## product complex of the gas-phase ligand exchange Nb((CH3)3CN)(N(CH3)2)3 + Al(CH3)2Cl → Nb((CH3)3CN)(N(CH3)2)2Cl + Al(N(CH3)2)(CH3)2, multiplicity = 1
ωB97X-D3(BJ) results
r(Al–N) for the bond made in the reaction: 1.94 Å
MBO(Al–N) for the bond formed during the reaction: 0.59

## second transition state in the aqueous cleavage of the Al-N bond of AlF2(H2O)-NHAl(OH)2(H2O) (a cluster model of AlN) by H2O2 (keeping its O-O bond), 3 further explicit waters, etchant at 1 mol/L, a path on which the metal first binds the new group; at this point: Al-N breaks and H transfer
B3LYP-D4/C-PCM results
Al–N(leaving group) distance: 3.488 Å
magnitude of the imaginary vibrational frequency: 52 cm⁻¹